Computed values

bare (100) face of TiN, reaction [C4H9S]* + NiCp2 → C5H5* + [C4H9S]Ni(C5H5) (NiCp2 = bis(cyclopentadienyl)nickel) at a full inhibitor layer of butanethiol (bound by BuSH → C4H9S* + ½ H2; 5.6 per nm²), less one molecule per cell,, 1.78 nm² cell / r2SCAN+rVV10 (remark: not checked against measurements; from a constrained structure, not a true saddle; the reference layer relaxed to a lower form) / TS energy relative to separated reactants 3.71 eV / energy barrier with respect to the adsorbed state 4.20 eV
clean Mo(110), MoCl5 adsorbed on a full inhibitor layer of benzenethiol (bound by PhSH → C6H5S* + ½ H2; 2.0 per nm²), less one molecule per cell,, 1.54 nm² cell, gas at 10 Pa / transition-state theory on r2SCAN+rVV10 (remark: not checked against measurements; with estimated vibrations) / log10(equilibrium coverage) of the molecularly adsorbed species at 400 °C, as a fraction of sites and with reactions neglected 0.0
clean Cu(111), reaction Ru(acac)2(CO)2 → Ru(acac)(CO)2* + acac* (Ru(acac)2(CO)2 = bis(acetylacetonato)dicarbonylruthenium), 1.48 nm² cell / RPBE//r2SCAN+rVV10 (remark: not checked against measurements) / reaction energy from the separated reactants to the adsorbed products, with the surface annealed 1.70 eV
clean Ru(0001), reaction C5H9O2* + H2O → tBuCOOH + OH* at a full inhibitor layer of pivalic acid (bound by tBuCOOH → C5H9O2* + ½ H2; 3.8 per nm²), 1.57 nm² cell / r2SCAN+rVV10 / net Bader charge of the reacting H atom at the TS 0.66 e
dried amorphous SiO2 surface exposing strained Si sites (free OH density 1.4 nm⁻²), reaction O-H* + Hf(MeCp)2Me(OMe) → O-Hf(MeCp)2(OMe)* + CH4 (Hf(MeCp)2Me(OMe) = methoxo(methyl)bis(methylcyclopentadienyl)hafnium), 1.45 nm² cell / r2SCAN+rVV10 (remark: this method missed its lab check on barriers; one patch of a glass that a learned potential made; the slab has a lower form) / energy barrier with respect to the adsorbed state 1.78 eV / TS energy relative to separated reactants -0.39 eV
amorphous HfO2 with 6.7 OH per nm², reaction HfCl4 → HfCl3* + Cl* at a full inhibitor layer of isopropanol (bound by iPrOH + OH* → C3H7O* + H2O; 5.0 per nm²), 1.19 nm² cell, gas at 10 Pa / transition-state theory on HSE06-D3(BJ)//r2SCAN+rVV10 (remark: not checked against measurements; from a constrained structure, not a true saddle; one patch of a glass that a learned potential made; with estimated vibrations) / lg(k/s⁻¹) for the reaction starting from the adsorbed state, 250 °C -0.8
clean W(110), reaction MoCp2H2 → MoH(C5H5)2* + H* (MoCp2H2 = bis(cyclopentadienyl)dihydridomolybdenum) at a full inhibitor layer of butanethiol (bound by BuSH → C4H9S* + ½ H2; 6.1 per nm²), 1.48 nm² cell, gas at 10 Pa / transition-state theory on rev-vdW-DF2//r2SCAN+rVV10 (remark: not checked against measurements; from a constrained structure, not a true saddle; other bonds change too; the inhibitors move aside, over an unknown barrier; with estimated vibrations) / lg(k/s⁻¹) for the reaction starting from the adsorbed state, 250 °C -57.7
hexagonal La2O3(0001) surface with a hydroxyl density of 10.0 OH/nm², reaction [C6H6N]* + MoCl5 → Cl* + [C6H6N]MoCl4 at a full inhibitor layer of aniline (bound by aniline + OH* → C6H6N* + H2O; 3.3 per nm²), 1.20 nm² cell / r2SCAN+rVV10 (remark: not checked against measurements; from a constrained structure, not a true saddle; the constraint may raise the top; the slab has a lower form; the surface has many forms, and lower ones may exist) / TS energy relative to separated reactants -0.75 eV
bare Pt(111), H2O adsorbed on a full inhibitor layer of bis(dimethylamino)dimethylsilane (bound by SiMe2(NMe2)2 → SiC6H17N2* + ½ H2; 1.2 per nm²), 1.67 nm² cell / transition-state theory on rev-vdW-DF2//r2SCAN+rVV10 (remark: r2SCAN+rVV10 missed its lab check on layers' densities and losses) / Arrhenius activation energy for molecular desorption (250 °C) 0.37 eV / decadic logarithm of the molecular desorption rate constant in s⁻¹ at 150 °C 9.7 / decadic logarithm of the molecular desorption rate constant in s⁻¹ at 250 °C 10.6 / decadic logarithm of the molecular desorption rate constant in s⁻¹ at 350 °C 11.1 / decadic logarithm of the molecular desorption rate constant in s⁻¹ at 450 °C 11.5
non-crystalline Si3N4 with 4.3 surface NH2 and 4.3 surface NH per square nanometer, reaction N-H* + Ir(MeCp)(chd) → N-Ir(chd)* + MeCpH (Ir(MeCp)(chd) = (1,3-cyclohexadiene)(methylcyclopentadienyl)iridium), 1.16 nm² cell, gas at 10 Pa / transition-state theory on rev-vdW-DF2//r2SCAN+rVV10 (remark: this method missed its lab check on sticking probabilities; a higher saddle may lie on the way; includes a surface proton's move; its edge-sharing tetrahedra may be unusually reactive; one patch of a glass that a learned potential made; the slab has a lower form) / log10 kr (reverse reaction, kr in s⁻¹) at 250 °C 8.0
W native oxide, modeled as a-WO3 with 4.1 OH/nm², reaction [C4H9O3P]H* + HfCl4 → [C4H9O3P]HfCl3* + HCl at a full inhibitor layer of butylphosphonic acid (bound by BuPO3H2 + OH* → PC4H10O3* + H2O; 1.4 per nm²), less one molecule per cell,, 1.46 nm² cell, gas at 10 Pa / transition-state theory on r2SCAN+rVV10 (remark: not checked against measurements; one patch of a glass that a learned potential made; with estimated vibrations) / common logarithm of k_des in s⁻¹ for the volatile product at 250 °C 12.8 / log10 of the reaction probability per surface collision at 250 °C 0.0
w-CoO(0001) with a bridging OH density of 5.7 × 10¹⁴ cm⁻² (Co native oxide model), reaction O-H* + Ru(tmm)(CO)3 → O-Ru(CO)3(tmm·H)* (Ru(tmm)(CO)3 = tricarbonyl(trimethylenemethane)ruthenium) at a full inhibitor layer of aniline (bound by aniline + OH* → C6H6N* + H2O; 3.6 per nm²), less one molecule per cell,, 1.40 nm² cell / rev-vdW-DF2//r2SCAN+rVV10 (remark: not checked against measurements; a higher saddle may lie on the way; an unconfirmed saddle; this method nearly closes the oxide's gap) / TS energy relative to separated reactants 0.43 eV / energy barrier with respect to the adsorbed state 1.01 eV / TS energy on the inhibited surface relative to that on the uninhibited surface, each at its best site -0.01 eV